Simulation summary

* VSe [P6_3/mmc, hexagonal], +2% uniaxial strain along [0001], other dimensions held: r2SCAN meta-GGA (remark: not the ground state) maximum local spin moment 2.734 Bohr magnetons, E(ε) − E(0) 3.128 meV per atom, stress along the uniaxial loading direction (positive for tension) 2.717 GPa
* CuCl3 [C2/m], -1.2% uniaxial strain along [001]: HISS maximum local spin moment 0.826 Bohr magnetons